## amorphous InGaZnO4, In atom (neighbours O at 2.07, 2.14, 2.20, 2.24, 2.40 and 2.51 Å; H at 2.13 Å; nearest metal In at 3.21 Å; 2.13 Å from the defect) at interstitial H (charge 0; as H on metal; nearest metals Zn at 1.7 Å, In at 2.1 Å, In at 2.7 Å, In at 3.1 Å and Ga at 3.3 Å)
LAK on r2SCAN geometries results
remark: a learned potential made the glass; the structure isn't a minimum in HSE06; this form is never the stable one in HSE06
s contribution to the local spin moment in the PAW sphere: -0.006 electrons
p spin population ρp inside the atom's PAW sphere: 0.003 electrons
d spin density integrated over the atom's PAW sphere: 0.010 electrons

## amorphous In-Zn oxide (In:Zn = 2:1), H atom (neighbours Zn at 1.85 Å (which has 4 O), Zn at 1.89 Å (5 O); nearest O at 2.27 and 2.36 Å) with the most spin in its sphere at interstitial H (charge 0; as H on metal; nearest metals Zn at 1.8 Å, Zn at 1.9 Å, Zn at 2.4 Å, In at 2.6 Å and In at 2.9 Å)
HSE06 on r2SCAN geometries results
remark: a learned potential made the glass; the structure isn't a minimum in HSE06; this form is never the stable one in HSE06
s contribution to the local spin moment in the PAW sphere: 0.239 electrons